Computed values

short-circuited Cu(111)/Pca2_1-Hf0.5Zr0.5O2(001)/Cu(111) heterostructure, 8 cation planes thick, ordered alloy, fcc Cu strained to fit the film, abrupt single-domain model, polarization counted from cubic fluorite, polarized from bottom to top, with one O moved from the film's outermost layer into the electrode at the top interface, one per 79 Å², neutral cell, planes counted from the interface that the polarization points away from | r²SCAN+rVV10 (remark: not checked against measurements) | defect-induced Δ(E_band − EF) in cation plane 1: -0.04 eV | defect-induced Δ(E_band − EF) in cation plane 2: -0.06 eV | defect-induced Δ(E_band − EF) in cation plane 3: -0.07 eV | defect-induced Δ(E_band − EF) in cation plane 4: -0.09 eV | defect-induced Δ(E_band − EF) in cation plane 5: -0.10 eV | defect-induced Δ(E_band − EF) in cation plane 6: -0.14 eV
short-circuited Ru(0001)/Pca2_1-ZrO2(111)/Ru(0001) heterostructure, 6 cation planes thick, hcp Ru strained to fit the film, abrupt single-domain model, polarization counted from cubic fluorite, polarized from bottom to top, with one O vacancy just above cation plane 1 from the bottom (by its place in the cubic fluorite), on a site that is fourfold in the bulk, one per 46 Å², neutral cell, planes counted from the interface that the polarization points away from | r²SCAN+rVV10 (remark: not checked against measurements) | defect-induced Δ(E_band − EF) in cation plane 1: 0.27 eV | defect-induced Δ(E_band − EF) in cation plane 2: -0.17 eV | defect-induced Δ(E_band − EF) in cation plane 3: -0.11 eV | defect-induced Δ(E_band − EF) in cation plane 4: -0.06 eV | defect-induced Δ(E_band − EF) in cation plane 5: -0.03 eV | defect-induced Δ(E_band − EF) in cation plane 6: 0.00 eV
short-circuited Pt(111)/wurtzite Al0.67Sc0.33N(0001)/Pt(111) capacitor, 8 cation planes thick, ordered alloy with zigzag chains of the rarer cation, fcc Pt strained to fit the film, abrupt single-domain model, polarized from bottom to top, with one added N atom in the layer of cation plane 6 from the bottom, one per 55 Å², neutral cell, planes counted from the interface that the polarization points away from | r²SCAN+rVV10 (remark: not checked against measurements) | defect-induced Δ(E_band − EF) in cation plane 1: 0.02 eV | defect-induced Δ(E_band − EF) in cation plane 2: 0.02 eV | defect-induced Δ(E_band − EF) in cation plane 3: 0.03 eV | defect-induced Δ(E_band − EF) in cation plane 4: 0.12 eV | defect-induced Δ(E_band − EF) in cation plane 5: 0.14 eV | defect-induced Δ(E_band − EF) in cation plane 6: 0.06 eV